First-principles data

According to HSE12s, hexagonal Mn$_{2}$Ir$_{3}$Ge [P6$_{3}$/mmc] (remark: not the ground state) has a density of states within about 0.4 eV of the Fermi level of 0.408 states/eV per atom, a spin polarisation near the Fermi level of 17.23 % and a largest spin moment on one atom of 4.599 μB.
According to PBEsol, Co2Rh4Ni5 [P-1] has a density of states within about 0.4 eV of the Fermi level of 1.470 states/eV per atom, a spin polarisation near the Fermi level of -20.58 % and a largest spin moment on one atom of 1.775 μB.
According to r2SCAN, VMnCo4Ga2 [R-3m] (+1.5% biaxial strain in the (0001) plane) has a density of states within about 0.4 eV of the Fermi level of 0.592 states/eV per atom, a spin polarisation near the Fermi level of 22.76 %, a largest spin moment on one atom of 3.373 μB, an energy relative to the unstrained cell of 6.601 meV/atom and a mean in-plane stress, positive in tension of 5.785 GPa.
At the HSE06 level, orthorhombic ordered Hf$_{0.75}$Ti$_{0.25}$TaSi [Amm2] (-3% [010] uniaxial strain, lateral dimensions fixed) shows a density of states within about 0.4 eV of the Fermi level of 0.345 states/eV per atom.